DFT results

model of the nitrided Si(001)–SiO2 interface, model's only Si atom bonded to three O and one H in the amorphous SiO2 in a stack
functional: PBEsol on HSE06 geometries
remark: atoms' shifts narrowly missed their lab check; one small model of the interface; the frozen core made Si's shifts 12% too large in test molecules; includes this model's interface dipole
initial-state Si 2p binding-energy shift (relative to the mean line inside the Si): 0.99 eV

gas-phase reaction SiH3(OEt) → SiH2 + EtOH
functional: transition-state theory on PBE0-D3(BJ)
remark: not checked against measurements; the saddle lies below the separated products
lg(k∞/s⁻¹) at T = 200 °C: -20.2
lg(k∞/s⁻¹) at T = 300 °C: -14.3
lg(k∞/s⁻¹) at T = 400 °C: -10.1

Si0.5Ge0.5(100)-(2×1), with one H on each dimer atom, after replacing 3.3 H per nm² by F, removal of one surface atom as GeF4(g), 1.23 nm² cell
functional: RPBE//r2SCAN+rVV10
remark: not checked against measurements; an upper bound; one random arrangement of the alloy
energy of removal at the most favourable site found, using surface ligands where any are needed: 8.04 eV

gaseous Pt(CH3)2(cod), cod: 1,5-cyclooctadiene
functional: PBE0-D3(BJ)
dipole moment (magnitude): 3.68 D
HOMO level: -6.27 eV
computed E_LUMO − E_HOMO: 5.40 eV
zero-point correction: 673.0 kJ mol⁻¹
entropy S°(T) at T = 298 K: 458 J/(mol K)

t-phase (P42/nmc) ZrO2 with La and Gd dopants on 6.25% and 6.25% of the cation sites and compensating vacancies on 3.12% of the O sublattice, stress-free, one quasi-random Zr28La2Gd2O62 cell
functional: r²SCAN
remark: not checked against measurements
mean high-frequency relative permittivity: 4.96

Si3N4(0001) (β phase, OH: 6.0 nm⁻², NH: 6.0 nm⁻²), Hf atom (in C8H25HfN4; bonded to 4 N, and to O of the surface) of reacted Hf(NMe2)4 (turned into C8H25HfN4 (with H from the slab, on O)), coverage 0.67 per nm²
functional: PBEsol ΔSCF on r2SCAN+rVV10 geometries
remark: its lab check passed, but had no case like this; the surface is metastable, as it has a lower form; its calibration, in a metal, may not carry over; other products may be lower; less sure for a transition metal in a compound
Hf 4f7/2 XPS binding energy referred to the vacuum level of the surface before adsorption and calibrated to a single measured peak: 20.33 eV

the Si vacancy on Ru/Si-terminated CsCl-type RuSi(211), ideal cut
functional: r2SCAN + transition-state theory with r2SCAN vibrations
remark: this method missed its lab check on pure metals' adatoms; this ideal face wouldn't be stable in equilibrium
decimal logarithm of the defect diffusivity in cm²/s for surface migration along [01-1] at 300 °C: -12.6
log10 of the surface-layer thickness–diffusivity product for mass transport (δD, cm^3 s^-1), 100 °C, along [01-1], at exact stoichiometry: -54.0
log10 of the surface-layer thickness–diffusivity product for mass transport (δD, cm^3 s^-1), 300 °C, along [01-1], at exact stoichiometry: -38.7
log10 of the surface-layer thickness–diffusivity product for mass transport (δD, cm^3 s^-1), 400 °C, along [01-1], at exact stoichiometry: -34.5

an isolated pair of neutral Na and P atoms, lowest electronic state found
functional: scalar-relativistic r2SCAN
energy of the next electron configuration found above the lowest at 2.4 Å separation: 0.51 eV

an isolated pair of neutral C and Sb atoms, lowest electronic state found, positive if the Sb end is positive
functional: scalar-relativistic r2SCAN
dipole moment at R = 1.1 Å: 1.03 D
dipole moment at R = 1.2 Å: 1.34 D
dipole moment at R = 1.3 Å: 1.46 D
dipole moment at R = 1.4 Å: 1.58 D
dipole moment at R = 1.5 Å: 1.70 D
dipole moment at R = 1.6 Å: 1.82 D

orthorhombic NiSi (No. 62), freestanding (010) thin film (t = 1.17 nm), 7 atomic layers, with 3.5 N atoms/nm² adsorbed in an ordered layer on the top face, 300 K, current along [001]
functional: PBEsol on rescaled r2SCAN geometries
remark: not checked against measurements
Sharvin conductance per unit width: 4.50 G₀/nm
ballistic conductance per unit cross-sectional area: 0.299 ×10¹⁵ S/m²
(G_bal/A)/(G_bal/A)_bulk: 0.585
electrical conductivity normalized to the bulk value for the same constant relaxation time: 0.289
fraction of the adsorbate-free film's ballistic conductance along the same lattice direction: 0.655

Hf0.5Zr0.5O2 in the tetragonal P42/nmc structure with Gd replacing 6.25% of the cations, charge-balanced by vacancies on 1.56% of the O sites, clamped to the polar phase's (111) plane at +2% biaxial strain, in its own lowest orientation, one quasi-random Hf15Zr15Gd2O63 cell
functional: r2SCAN+rVV10
remark: not checked against measurements; the tetragonal cell is distorted, and is tetragonal only on average
mean high-frequency relative permittivity: 4.80

elementary step C2H5* + * → C2H4* + H* on Rh(111)
functional: harmonic transition-state theory on optB88-vdW//rev-vdW-DF2
remark: the same calculation in rev-vdW-DF2 missed its lab check on barriers
log₁₀ of the forward rate constant kf (s⁻¹) at 200 °C: 8.4
log₁₀ of the forward rate constant kf (s⁻¹) at 300 °C: 9.1
log₁₀ of the forward rate constant kf (s⁻¹) at 400 °C: 9.6
log₁₀(k_−1/s⁻¹), reverse step, per site with θ = 1 for each reacting adsorbate, T = 300 °C: 6.2

free-standing (100) slab of polar orthorhombic (Pca21) Hf0.5Zr0.5O2 with 6 cation layers, polar axis c, Hf and Zr in alternate planes, 1×2 cell, bare, doped with 1 Si for Hf per 51 Å² cell, dopants in the second cation layer at the face with the lower vacuum level before doping
functional: r2SCAN+rVV10
remark: this method missed its lab check; the doped film is only metastable; includes the doped film's leaving its phase with the dopants in the middle
E_seg(Si) relative to a mid-film site (negative means segregation is preferred): 0.097 eV per Si

a-InGaZnO (In:Ga:Zn = 1:1:2), O atom (neighbours Zn at 1.94 Å (which has 3 O), Zn at 1.99 Å (3 O), In at 2.25 Å (6 O), In at 2.26 Å (5 O); 2.8 Å from the defect) at an O vacancy (charge +1; the missing O was bonded to 1 In, 1 Ga and 2 Zn; nearest metals Zn at 1.7 Å, Zn at 2.0 Å, In at 2.3 Å, Ga at 2.9 Å and Ga at 3.7 Å)
functional: r²SCAN
remark: a learned potential made the glass; this form is never the stable one in HSE06
s-projected atomic spin population (PAW sphere): 0.006 electrons
p-orbital spin population in the atom's PAW sphere: 0.054 electrons

phenol adsorbed on hydroxylated α-Al2O3(0001), with 15.3 bridging OH per nm², coverage 0.73 per nm², intact
functional: HSE06-D3//r2SCAN+rVV10
remark: not checked against measurements
adsorption energy E_ads (negative = exothermic): -0.99 eV

Ti2AlC (P63/mmc), interstitial Ru
functional: PBEsol on r2SCAN geometries
remark: not checked against measurements
impurity formation energy of Ru with μ_Ru = E_bulk(Ru): 0.72 eV

Ge(100)-(2×1), with one OH and one H on each dimer, and every OH on the same side of the row, band of the Ge-O stretch of OH bonded to Ge (one mode per cell) at the reacting site before the step O-H* + MoO2Cl2 → O-MoO2Cl* + HCl, 1.3 nm² cell
functional: r2SCAN+rVV10
average length of the stretching bonds: 1.804 Å
Cartesian interatomic force constant along the bond: 18.9 eV/Å²

the gas-phase ion-pair formation e⁻ + ZrCl4(CO) → ZrCl4⁻ + CO⁺ + e⁻
functional: B2GP-PLYP-D3(BJ)//ωB97X-D3(BJ)
remark: not checked against measurements
thermodynamic threshold energy at 0 K: 12.78 eV

fcc Cu(111) / 4 atomic planes of CsCl-type RuAl(110) / fcc Cu(111) junction, listed from the bottom up, matched at 18:8:18 surface cells, strained by up to 1.6%, close-packed rows parallel, the two leads aligned
functional: LDA + Landauer transport
remark: the same calculation in r2SCAN missed its lab check on sharp joins of pure metals; an idealized interface; its magnetic state is unsure
specific resistance (resistance × area): 1.71 fΩ m²
average electron reflection coefficient: 65.6 %
Landauer conductance divided by cross-sectional area: 0.3845 ×10¹⁵ S/m²

rutile-phase TiO2 doped substitutionally with 1 Mg in place of Ti and interstitially with 2 H per 16 formula units, lowest arrangement found, stress-free, space group P1, the ideal rutile cell's axes a ≤ b
functional: GGA-PBEsol
remark: not checked against measurements; the rutile cell can't hold a distortion that may lower it
cell parameter a: 4.551 Å
cell parameter along the b axis: 4.682 Å
unit cell parameter c: 2.947 Å
V/Z: 31.40 Å³
greatest deviation of any interaxial angle from 90°: 0.5 deg

4H-SiC (P63mc), Cl on C's site next to interstitial H, 4H polytype, charge +1, C1 symmetry
functional: HSE06 at r2SCAN's lattice
length of the defect's H-Si bond: 1.473 Å

Ir(cyclo[CH2CHCHCHCHCH]) adsorbed on Ir(211)
functional: optB88-vdW//rev-vdW-DF2
remark: the same calculation in rev-vdW-DF2 missed its lab check
formation energy relative to Ir(s), CH4(g) and H2(g): 4.00 eV

Al(CH3)Cl* → Al(CH3)* + Cl* on the Al-terminated Al3Ti(110) surface
functional: harmonic transition-state theory on RPBE//rev-vdW-DF2
log₁₀ of the forward rate constant kf (s⁻¹) at 200 °C: 10.6
log₁₀ of the forward rate constant kf (s⁻¹) at 300 °C: 10.9
log₁₀ of the forward rate constant kf (s⁻¹) at 400 °C: 11.2
log₁₀(k_−1/s⁻¹), reverse step, per site with θ = 1 for each reacting adsorbate, T = 300 °C: 12.1

heavily doped InGaZnO4 (R3m) in which 3.1×10²¹ zirconium atoms per cm³ replace 25% of the indium atoms, crystal with Ga and Zn in separate layers, periodic array of neutral dopants, at the undoped r2SCAN lattice, no spin-orbit coupling
functional: LAK on r2SCAN geometries
remark: the same calculation in HSE06 missed its lab check
rigid-band blue shift of the absorption edge of the undoped host at the same electron density: 1.960 eV
electron effective mass from the plasma frequency (undoped host, rigid bands, same n): 0.646 m₀
unscreened plasma energy of the undoped host in the rigid-band approximation at the same electron concentration: 2.56 eV